Simulation summary

formula, symmetry, case, method, remark, result
GaAl7N8, Cm, "Br on N's site, an ordered alloy, on the 4b site with 3 Al + 1 Ga neighbours at a mean 1.90 Å", DD-RSH-CAM, a lower state may be missing, highest stable charge state 2 e
ZnS, F-43m, "under uniaxial tension along [111], all other stress components relaxed", RPBE, not checked against measurements, engineering strain at the peak of the tensile stress–strain curve 11.2 %
reaction Ru(acac)2(CO)2* + O* → Ru(CH3C(O)CHC(CH2)O)(acac)(CO)2* + OH* on Ru(10-11), -, acac: acetylacetonate, r²SCAN+rVV10//rev-vdW-DF2, the same calculation in rev-vdW-DF2 missed its lab check, E_act vs. separately adsorbed reactants 1.34 eV
(101) surface of α-cristobalite SiO₂ with 4.9 Q³ silanols per nm², -, "reaction O-Al(OMe)2* + H2O → O-Al(OH)(OMe)* + MeOH (co-reactant's ligand exchange; following O-H* + Al(OMe)3 → O-Al(OMe)2* + MeOH; the grafted Al is bonded to one O and one OH of the surface), lateral cell size 1.63 nm²", transition-state theory on r²SCAN+rVV10, this method missed its lab check on barriers; the products lie above the transition state, log10(k/s⁻¹) from the adsorbed state at 100 °C 8.3; log10(k/s⁻¹) from the adsorbed state at 200 °C 9.0; log10(k/s⁻¹) from the adsorbed state at 300 °C 9.5; log10(k/s⁻¹) from the adsorbed state at 400 °C 9.8